Calculated properties

Li3LaI6 (C2/m, no. 12) / r2SCAN+rVV10 / calculated band gap 3.5 eV
Ag2Ti2VO6(PO4) (C2, no. 5) / r2SCAN+rVV10 / calculated band gap 1.7 eV